When trigonal Mg2ZnAs2 (space group P3m1, #156) is calculated with r2SCAN+rVV10, the net magnetization is 0.00 μB per atom.
When the sodium interstitial (Na_i) in trigonal Mg4Nb2O9 (space group P-3c1, #165) is calculated with r2SCAN, against HSE06's band edges, the donor ionisation energy (EC − ED) is 0.93 eV and the depth of the defect's deepest level from the nearer band edge is 0.93 eV.
We ran DFT-r2SCAN on trigonal Rb3ScV2O8 (space group P-3m1, #164) and found that its net magnetization is 0.00 μB per atom.
When monoclinic Li2In2SiS6 (space group Cc, #9) is calculated with r2SCAN+rVV10, the bulk modulus is 33 GPa.
When rhombohedral CALYO (CaYAlO4) (space group R3m, #160) is calculated with DFT-r2SCAN, the volume per atom is 13.3 Å3/atom.
When monoclinic Hg3TeS2 (space group Cc, #9) is calculated with derived from HSE06, and from the study of doping limits (r2SCAN+rVV10, against HSE06's band edges), the width of the Fermi-level window between the doping limits is 0.88 eV.
When orthorhombic DyMnGe (space group Pnma, #62) is calculated with DFT-r2SCAN, the crystallographic density Dx is 8.14 g/cc, the energy relative to competing phases is -13 meV/atom and the DOS at the Fermi level is 0.84 per eV per atom.
When a (211)-oriented surface of cubic Mo3Al2C (space group P4132, #213) is calculated with DFT-r2SCAN, the work function φ is 4.08 eV.
We ran DFT-r2SCAN on orthorhombic LaNb8O14 (space group Pbam, #55) and found that its bulk modulus is 202 GPa.
When monoclinic SrSb2 (space group P21/m, #11) is calculated with r2SCAN+rVV10, the shear modulus is 21 GPa and the Young's modulus E is 53 GPa.
We ran DFT-r2SCAN on orthorhombic Ca3Pd2O7 (space group Cmc21, #36) and found that its volume per atom is 12.1 Å3/atom.
When cubic Cs2NaInF6 (space group Fm-3m, #225) is calculated with DFT-HSE06, the calculated min. direct gap is 7.87 eV.
We ran DFT-r2SCAN on orthorhombic Sc2Rh5Sn (space group Pbam, #55) and found that its average vacancy-set energy is 1.97 eV.
When a (110)-oriented surface of tetragonal NdAuGa3 (space group I4mm, #107) is calculated with DFT-r2SCAN, the specific surface energy is 1.07 J/m2.
When hexagonal La2Au12Ga7 (space group P-6, #174) is calculated with DFT-r2SCAN, the crystallographic density Dx is 13.00 g/cc, the energy relative to competing phases is 17 meV/atom, the atomization energy per atom is 3.71 eV/atom and the DOS at the Fermi level is 0.42 per eV per atom.
When a (01-18)-oriented surface of Sm-type gadolinium is calculated with DFT-r2SCAN, the specific surface energy is 0.99 J/m2.
When monoclinic Be15FeO16 (space group Cm, #8) is calculated with HSE06, on the structure from r2SCAN, of the electrons alone, at long wavelengths, the refractive index (RI) is 1.749 and the double refraction is 0.023.
When a (111)-oriented surface of tetragonal Ta6NbW3 (space group P4/mmm, #123) is calculated with DFT-r2SCAN, the specific surface energy is 2.94 J/m2.
When monoclinic NaLaPdO3 (space group C2/m, #12) is calculated with DFT-r2SCAN, the volume per atom is 14.2 Å3/atom.
We ran DFT-r2SCAN on Ba2GeP2 (space group P21/c) and found that its heat of formation is -1.05 eV/atom.
We ran DFT-r2SCAN on rhombohedral RbDyO2 (space group R-3m, #166) and found that its crystallographic density Dx is 6.81 g/cc and its energy relative to competing phases is -110 meV/atom.
When rhombohedral Sn7TeI12 (space group R-3, #148) is calculated with r2SCAN+rVV10, the volume per atom is 40.6 Å3/atom.
We ran DFT-r2SCAN on rhombohedral Sn16PoS31 (space group R3m, #160) and found that its volume per atom is 24.1 Å3/atom.
We ran DFT-r2SCAN on orthorhombic LaY15Pt16P16 (space group Fmm2, #42) and found that its volume per atom is 19.2 Å3/atom.